Compound	Space group	System	Functional	Surface energy σ [J/m2]
ordered PbS0.5Se0.25Te0.25(10-10) slab	R-3m, #166	5.0 Å thick layer	PBEsol	0.35